Calculated properties

- (111)-oriented CoSi₂ with a bare surface ending in the atomic planes Si, Co, Si, surface Si atom (bonded to 3 Co and 3 Si, and to Cl of the adsorbate; 0.1 Å below the adsorbate-free surface's top heavy atom; one of 2 alike) beside reacted NbCl5 (split into Cl3Nb (on Co and Si) and 2 × Cl (on Si)), coverage 0.91 per nm²: r2SCAN+rVV10 (remark: other products may be lower) shortest Si–Co bond length 2.30 Å, largest bond length d(Si–Co) 2.32 Å, min. Si-Si bond distance 2.51 Å, upper end of the Si–Si bond-length range 2.57 Å, r(Si_surf–Cl_ads) 2.07 Å